Computed values

Task: estimate the DFT-r2SCAN result for Cu7 Sn1 in Pmmn (NM calculation).
Answer: E_form 0.0 eV per atom

Task: estimate the DFT-HSE06 result for As1 Ca4 S4 Sc1 in I4/mmm.
Answer: calculated band gap 0.7 eV

Q: What does r2SCAN+U give for trirutile nickel(II) antimonate?
A: The magnetic moment per atom is 0.0 Bohr magnetons per atom.

Q: What does DFT-HSE06 give for FeCN4H7S in P-1?
A: The calculated smallest direct gap is 2.99 eV.

Q: What does DFT-r2SCAN give for Ca1 Mn2 Na1 O12 Y2 Zr2 in Cc?
A: The E_form is -3.1 eV per atom.

Q: What does DFT-r2SCAN give for Ba3 O6 Ru1 in P2_1/c?
A: The mass per unit volume is 6.06 g cm⁻³, the energy relative to the most stable decomposition products is 57 meV/atom and the cohesive energy (E_coh) is 5.21 eV per atom.

Task: estimate the PBEsol+DMFT at 600 K with J = 0 eV and a fixed double counting, paramagnetic result for Co1 Ni1 in P-3m1 (j: 0.0, double counting: fixed, bands: pbesol, kelvin: 600).
Answer: band gap of the paramagnetic state from DMFT 0.0 eV, ratio of the DMFT effective mass to the band mass 1.77, Sommerfeld parameter γ per f.u. in dynamical mean-field theory (DMFT) 19.1 mJ/(mol K²), largest long-time local moment (z component, paramagnetic DMFT) 0.25 Bohr magnetons and maximum DMFT instantaneous local moment √⟨m_z²⟩ 1.33 Bohr magnetons

Task: estimate the DFT-r2SCAN result for Ba1 Ga2 Se5 Sr1 in P6_3/m.
Answer: average volume per atom 30 Å^3/atom